DFT results

AlMoRh2 (#123) | r²SCAN | lowest optical phonon frequency at Γ (imaginary shown as negative): 143.0 cm-1
AlAs6In6Sb (#160) | BLYP+D3(BJ) (remark: doubtful: it includes the strain energy of another functional's geometry) | enthalpy of formation: -0.2 eV atom⁻¹
Mo3WN4 (P-6m2), +0.8% uniaxial strain along [11-20] | PET-OMat-S (machine-learned potential) | lowest optical phonon frequency at Γ (imaginary shown as negative): 128.9 cm-1
CHf2N2Zr (#107) | HSE12s+SOC | electronic DOS in a window of about ±0.2 eV centered on the Fermi energy: 0.204 states/eV per atom
fergusonite yttrium orthoniobate (#15) | SCAN+rVV10 | enthalpy of formation: -3.6 eV atom⁻¹
ZnO2 (zinc dioxide) (#205), -4.5% biaxial strain in the (001) plane, other dimensions held | DD-r2SCANH | calculated lowest direct bandgap: 6.106 eV
In2N3Sc (#164) | GGA-PBEsol | hole eff. mass (directional harmonic avg.): 0.401 m_0 | GH: 110.0 GPa | Young's modulus (Voigt–Reuss–Hill average): 276.9 GPa | single-crystal elastic constant C11: 367.1 GPa | single-crystal elastic constant C12: 113.4 GPa
InTi5 (#189), -1% biaxial strain in the (0001) plane | HSE | lowest optical phonon frequency at Γ (imaginary shown as negative): 120.3 cm-1
CuNiZr4 (#65), on the lattice of Zr4PdCu | r²SCAN | electronic DOS in a window of about ±0.2 eV centered on the Fermi energy: 0.809 states/eV per atom
V2W3C5 (Amm2) | r²SCAN | theoretical density: 11.90 g cm⁻³ | mean NN distance: 2.156 angstrom | lattice parameter a: 2.779 angstrom | unit cell dimension b: 14.38 angstrom | lattice constant c: 4.979 angstrom | average nearest-neighbor distance at the 6-coordinate V site: 2.149 angstrom
BaEu3Zn2 (P4mm) | GGA-PBEsol | electronic DOS in a window of about ±0.2 eV centered on the Fermi energy: 1.705 states/eV per atom | near-EF spin polarization: 43.03 % | GH: 15.50 GPa | Young's modulus (Voigt–Reuss–Hill average): 37.65 GPa | single-crystal elastic constant C11: 43.85 GPa | single-crystal elastic constant C12: 14.56 GPa
B3 beryllium selenide, +3% biaxial strain in the (001) plane | GGA-PBEsol | V/N: 17 Å³ per atom